At the PBEsol on HSE06 geometries level, the C–C complex (C_O–C_O) in polar orthorhombic HfO₂ (No. 29) (charge +1, spin 1/2, on the O site with 4 Hf at a mean 2.18 Å and the O site with 4 Hf at a mean 2.18 Å, about C1 symmetry, nucleus: Hf with 5 O at 2.03 to 2.22 Å and 2 C at 2.23 to 2.26 Å, 2.23 Å from the atom with the most spin) (remark: hardly checked against measurements for such a metal; the electron may be partly the host's own; the orbital term is left out, and may be large; the isotropic part lacks core polarization) shows an isotropic component of the ¹⁷⁷Hf hyperfine tensor of -18.0 MHz and a ¹⁷⁷Hf anisotropic hyperfine parameter b (A∥ = a + 2b) of 8.92 MHz.
According to PBEsol on HSE06 geometries, Al on Si's site next to P on Si's site in HfSiO4 (I41/amd) (charge +1, spin 1/2, about Cs symmetry, nucleus: Hf with 8 O at 2.10 to 2.33 Å, 2.33 Å from the atom with the most spin) (remark: the isotropic part lacks core polarization) has an isotropic component of the ¹⁷⁷Hf hyperfine tensor of -7.91 MHz and a ¹⁷⁷Hf anisotropic hyperfine parameter b (A∥ = a + 2b) of -0.37 MHz.
At the HSE06 level, the La–H complex (La_Zr–Hᵢ) in ZrHfO₄ (No. 7) (polar orthorhombic phase, Hf and Zr in alternate (001) planes, charge -1, spin 1/2, about C1 symmetry, nucleus: Hf with 7 O at 2.04 to 2.25 Å, 3.46 Å from the atom with the most spin) (remark: hardly checked against measurements for such a metal; this charge is never the stable one; the isotropic part lacks core polarization) shows an isotropic component of the ¹⁷⁷Hf hyperfine tensor of 11.4 MHz and a ¹⁷⁷Hf anisotropic hyperfine parameter b (A∥ = a + 2b) of -0.39 MHz.